DFT results

1. Be<sub>2</sub>Sn<sub>2</sub>P<sub>3</sub>As (space group C2): HLE17 average electron effective mass 0.38 m_e
2. CrPb<sub>2</sub> (space group I4/mmm): DFT-HSE06 (remark: not the ground state; doubtful: it relaxed to a cell whose proportions differ from the given one's by over 8%) lowest optical-branch frequency at the BZ center (negative for an imaginary mode) 49.12 1/cm